First-principles data

amorphous SiO2 with 4.1 OH/nm², band of the bend of OH bonded to Si (mixed with the motion of the slab's own bonds; one mode per cell) at the reacting site after the step O-H* + (O)2HfCl2* → (O)3HfCl* + HCl (earlier: HfCl4 binds at O-H and loses Cl as HCl, then the grafted group loses Cl as HCl to another O-H), 1.5 nm² cell | r2SCAN+rVV10 (remark: such values missed their lab check in r2SCAN+rVV10; one small patch, and a learned potential made the glass; the product may have lower forms; less sure, as it couples to atoms that were held) | harmonic wavenumber 851 cm-1
amorphous InGaZnO4 with 6.9 OH per nm², band of the torsion of OH bonded to Mo (mixed with the bend of OH bonded to Mo; one mode per cell) at the reacting site after the step O-MoO2Cl* + H2O → O-MoO2(OH)* + HCl (earlier: MoO2Cl2 binds at O-H and loses Cl as HCl), 1.2 nm² cell | DFT-PBEsol (remark: such values missed their lab check in r2SCAN+rVV10; one small patch, and a learned potential made the glass; the product may have lower forms) | harmonic wavenumber 1398 cm-1
β-Si3N4(0001) with 6.0 NH2/nm² and 6.0 NH/nm², band of the rock of NH2 bonded to Si (3 modes per cell) at the reacting site before the step N-H* + Mo(NtBu)2(NMe2)2 → N-Mo(NtBu)2(NMe2)* + HNMe2, 1.5 nm² cell | rev-vdW-DF2 (remark: such values missed their lab check in r2SCAN+rVV10) | mean harmonic wavenumber weighted by IR intensity 862 cm-1
bare Mo(110), band of the antisymmetric Mo-N stretch of N bonded to two C and two Mo (mixed with the skeletal bend at N bonded to two C and two Mo; one mode per cell) at the reacting site before the step NMe2* → NMe* + CH3* (earlier: NMe2 is adsorbed alone), 1.1 nm² cell | rev-vdW-DF2 (remark: such values missed their lab check in r2SCAN+rVV10) | harmonic wavenumber 387 cm-1